First-principles data

- B migration along the Σ9 (114)[1-10] symmetric tilt GB of bcc Mo: PBEsol (remark: the same calculation in r2SCAN missed its lab check) barrier to interstitial diffusion of B along [1-10] 1.93 eV, barrier to interstitial diffusion of B along [22-1] 3.62 eV